DFT results

compound, symmetry, case, theory, remark, result
titanium orthosilicate, #65, -, GGA-PBEsol, doubtful, lowest optical phonon frequency at Γ (imaginary shown as negative) 91.66 cm⁻¹; average high-frequency dielectric constant 5.740; directionally averaged long-wavelength refractive index 2.396
Ga2NiLa, #65, +2.4% uniaxial strain parallel to [010], PET-OMat-S (machine-learned potential), -, strain energy per atom 3.809 meV atom⁻¹; tension-positive uniaxial stress 2.499 GPa
LiAgGeS3, P21, +2% biaxial strain in the (001) plane, PET-OMat-S (machine-learned potential), -, strain energy per atom 3.522 meV atom⁻¹; average of the two in-plane principal stresses (tension taken as positive) 1.264 GPa
cubic iron trifluoride, #221, +1.6% (001) biaxial strain, PBE+U, -, magnetization M 1.2 μB/atom